When K2CaZrSe4 (No. 12) is calculated with an optimally tuned hybrid (PBE-based), the tuned share of exact exchange at short range is 35.5 % and the spread of the Wannier function that it's tuned on is 2.51 Å². We ran a learned potential, which relaxed it where DFT didn't on HfMnAs (P4/nmm) and found that its volume, as a learned potential alone relaxes it is 15.73 Å³ per atom, its formation energy, as a learned potential alone relaxes it is -0.782 eV per atom and its energy above rivals, as a learned potential alone relaxes it is 17 meV per atom. When TiPt8 (No. 139) is calculated with PBE, the density is 19.17 g/cm³, the energy above competing phases is -57 meV/atom, the cohesive energy is 5.96 eV/atom and the states at Fermi level is 1.02 per eV per atom. When Ra4SrUO8 (P1) is calculated with r2SCAN, the energy of formation is -2.97 eV per atom.